At the rev-vdW-DF2 level, Ge2SSe [Pmn21] (+2.4% biaxial strain in the (010) plane) shows a strain energy per atom of 6.746 meV/atom and an average of the two in-plane principal stresses (tension taken as positive) of 2.015 GPa. At the PBEsol level, rhombohedral CaSrNF [R3m, rhombohedral] shows an a of 3.619 Å, a unit-cell edge length c of 17.79 Å, a density of 3.969 g cm⁻³, an average nearest-neighbor distance ⟨d<sub>NN</sub>⟩ of 2.496 Å, a minimum first-shell distance around F of 2.636 Å and a longest F bond length in the first coordination shell of 2.696 Å. At the mBJ level, trigonal Li<sub>2</sub>SnO<sub>2</sub> [P-3m1, trigonal] shows a hole conductivity effective mass (directional harmonic mean) of 1.146 m₀. At the PBEsol level, tetragonal ordered Hf<sub>0.5</sub>Ti<sub>0.5</sub>O<sub>2</sub> [I-4m2, tetragonal] (-1.6% (001) biaxial strain) (remark: doubtful) shows a softest optical mode frequency at q = 0 (negative if unstable) of 14.36 1/cm. According to PBE, monoclinic InGaS<sub>3</sub> [C2/m, monoclinic] (-1% (100) biaxial strain) (remark: doubtful) has a hole conductivity effective mass (directional harmonic mean) of 1.073 m₀. According to RPBE, hexagonal Ba<sub>3</sub>C [P6<sub>3</sub>/mcm, hexagonal] (-0.5% (0001) biaxial strain) has an average volume per atom of 45.1 A^3/atom. At the PBE+D3(BJ) level, WMoS2Se2 [Pm] (+1.5% uniaxial strain along [100]) shows a softest optical mode frequency at q = 0 (negative if unstable) of 120.2 1/cm, an average high-frequency dielectric constant of 13.39 and an orientationally averaged refractive index in the long-wavelength limit of 3.659. At the r2SCAN level, orthorhombic Al<sub>2</sub>Sc<sub>2</sub>InGa<sub>2</sub>N<sub>7</sub> [Imm2, orthorhombic] shows a density of 5.757 g cm⁻³, an average nearest-neighbor distance ⟨d<sub>NN</sub>⟩ of 2.114 Å, an a of 3.054 Å, a b lattice parameter of 4.374 Å, a unit-cell edge length c of 21.43 Å and an Al-site bond length averaged over the 6 nearest neighbours of 2.129 Å.